GW (G₀W₀@r2SCAN) run on lithium niobite (LiNbO2) finished: calculated band gap = 2.5 eV
HSE03 run on MgTi5 (P-6m2) finished: calculated band gap = 0.0 eV